Ti2PbSrO6 (space group Pmm2), +4.5% shear strain between [001] and [100]
functional: DFT (PBEsol)
remark: doubtful: two programs disagree under PBEsol
hole eff. mass (directional harmonic avg.): 0.961 m_0

Co6TaGe6 (space group P6/mmm)
functional: MACE-MPA-0 (machine-learned potential)
ΔH_f: -0.19 eV atom⁻¹